Computed values

Q: What does r2SCAN molecular dynamics give for a recoil event initiated on the silicon sublattice of SiGe (F-43m, #216) (4 Ge nearest neighbours, 144-atom supercell at 0 K, initial velocity ~3° from [100] and 53° from the vector to one of those neighbours, aimed to miss the Ge atom 4.2 Å ahead by 1.8 Å) (remark: not checked against measurements; from the kinematics of one head-on collision with a free atom)?
A: The minimum H ion energy to give the threshold recoil (for any lasting damage) is 135 eV, the minimum He ion energy to give the threshold recoil (for any lasting damage) is 41.2 eV, the minimum B ion energy to give the threshold recoil (for any lasting damage) is 22.4 eV, the minimum F ion energy to give the threshold recoil (for any lasting damage) is 18.7 eV, the minimum Ar ion energy to give the threshold recoil (for any lasting damage) is 18.6 eV and the minimum As ion energy to give the threshold recoil (for any lasting damage) is 22.7 eV.

Q: What does HSE06 on r2SCAN geometries give for an O atom (bonded to 3 In; 1.56 Å from the defect) at an O vacancy holding two H (charge +2; as one H on metal and a hydroxyl; the missing O was bonded to 1 In, 1 Ga and 1 Zn; nearest metals Zn at 1.9 Å, Ga at 2.0 Å, In at 2.5 Å, Ga at 2.7 Å and Ga at 3.1 Å) in a-InGaZnO₄ (remark: such values missed their lab check; a learned potential made the glass; the sign means little, as η is near 1)?
A: The quadrupole coupling C_Q of ¹⁷O is 1.70 MHz.

Q: What does LAK on r2SCAN geometries give for an O atom (bonded to 4 Zn; 3.54 Å from the defect) at an O vacancy (charge 0; the missing O was bonded to 1 In and 3 Zn; nearest metals Zn at 1.8 Å, Zn at 1.8 Å, Zn at 1.8 Å, In at 2.2 Å and Zn at 3.1 Å) in In-Zn-O in the amorphous phase (In:Zn at. ratio 1:3) (remark: such values missed their lab check; a learned potential made the glass; includes a lasting rearrangement of the glass)?
A: The quadrupole coupling C_Q of ¹⁷O is 2.03 MHz.

Task: estimate the CCSD(T)//ωB97X-D3(BJ) result for gaseous GaO2 (name: gallium dioxide) (remark: not checked against measurements).
Answer: vertical ionization energy 10.78 eV, vertical electron affinity 3.96 eV and anion vertical detachment energy 4.08 eV

Q: What does a collision-limit estimate on CCSD(T)//PBE0-D3(BJ) give for the gas-phase reaction SbH2(NMe2) → SbH2 + NMe2 (remark: not checked against measurements)?
A: The log10 of an upper bound on the high-pressure rate constant in s⁻¹ (200 °C) is -4.3, the log10 of an upper bound on the high-pressure rate constant in s⁻¹ (300 °C) is -0.4 and the log10 of an upper bound on the high-pressure rate constant in s⁻¹ (400 °C) is 2.3.

Task: estimate the LAK on r2SCAN geometries result for an O atom (bonded to 2 In and 2 Zn; 3.01 Å from the defect) at an O vacancy (charge 0; the missing O was bonded to 2 In and 1 Ga; nearest metals Ga at 1.6 Å, In at 1.8 Å, In at 1.9 Å, In at 3.1 Å and Ga at 3.3 Å) in amorphous In-Ga-Zn-O (In:Ga:Zn = 4:2:3) (remark: such values missed their lab check; a learned potential made the glass).
Answer: quadrupole coupling C_Q of ¹⁷O -3.12 MHz

Q: What does rev-vdW-DF2//r2SCAN+rVV10 give for the etch step CH2F2(g) → CH2F (on 1 O and 1 Zn) + F (on 1 Zn) (CH2F2 breaking its C-F bond) on bare wurtzite ZnO(10-10) (1.34 nm² cell) (remark: not checked against measurements)?
A: The activation barrier (from the adsorbed state) is 1.35 eV, the transition-state energy (relative to the separated reactants) is 0.84 eV and the reverse barrier is 2.22 eV.

Task: estimate the rev-vdW-DF2 result for an antiparallel-stacked PtSe₂ bilayer (interlayer sliding, AbC AcB → AbC BaC) (at 4 GPa vertical pressure, sites listed from the bottom up, capitals for anions) (remark: not checked against measurements).
Answer: lattice constant (fixed at the lone layer's) 3.713 Å, change in the electrostatic potential step (vacuum above minus below) -242.5 mV, switchable 2D polarization (half the magnitude of the change in the vertical dipole per area) 1.074 pC/m, 2D elastic constant C11 of one layer 71.7 N/m and 2D elastic constant C12 of one layer 19.9 N/m

Q: What does RPBE//rev-vdW-DF2 give for C6* (chain) → CCCC* + C2* on Al/Co-terminated CoAl(110) (chain-C6: a chain of bare carbon atoms) (remark: the barrier may be too low, as DFT didn't follow the whole path)?
A: The activation barrier from the adsorbed reactant is 1.66 eV.

Task: estimate the HSE result for wurtzite Al0.67Sc0.33N with Lu on 4.17% of the cation sites (stress-free, one quasi-random Al30Sc16Lu2N48 cell).
Answer: longitudinal sound speed along c at open circuit 8.20 km/s

Q: What does rev-vdW-DF2 give for Pd₇P₃ (R-3, #148) (remark: not checked against measurements; counts from a falsely ferromagnetic state of an element)?
A: The harmonic enthalpy of formation at 298 K (from solid Pd and black phosphorus) is -0.462 eV/atom.

Q: What does PBEsol on r2SCAN geometries give for substitutional Zr on the W site in amorphous W₂N (unweighted average over sites) (remark: not checked against measurements; a learned potential made the glass; some hops end in hardly any well; some hops don't start from their lowest state; sites were chosen for an easy hop of the host's atom)?
A: The barrier to hop into a neighbouring W vacancy is 0.67 eV.